rhombohedral scandium sulfide (Sc4S) (space group R-3m) was studied in HSE06, where its elastic constant C33 equals 143.7 GPa, its elastic constant C44 equals 21.92 GPa, its Poisson's ratio (Hill average) equals 0.349, its longitudinal speed of sound in a polycrystal equals 5.561 km/s, its transverse speed of sound in a polycrystal equals 2.680 km/s and its elastic Debye temperature equals 316.5 K.

Within rVV10, trigonal S2 Se4 Sn2 Ta1 (space group P3m1) is found to have an elastic constant C33 of 39.22 GPa, an elastic constant C44 of 9.47 GPa and a Poisson's ratio (Hill average) of 0.272.

tetragonal barium gallium oxide (Ba3GaO5) (space group I4/mcm) was studied in PBEsol, where its elastic constant C33 equals 132.2 GPa, its elastic constant C44 equals 41.32 GPa, its highest zone-centre vibration of the computed cell equals 626.3 cm⁻¹, its Poisson's ratio (Hill average) equals 0.309, its longitudinal speed of sound in a polycrystal equals 4.404 km/s and its transverse speed of sound in a polycrystal equals 2.316 km/s.

MgHg2Zn3Se6 (space group P3m1) was studied in PBEsol, where its elastic constant C33 equals 102.0 GPa, its elastic constant C44 equals 15.76 GPa, its Poisson's ratio (Hill average) equals 0.347, its longitudinal speed of sound in a polycrystal equals 3.647 km/s, its transverse speed of sound in a polycrystal equals 1.764 km/s and its elastic Debye temperature equals 201.7 K.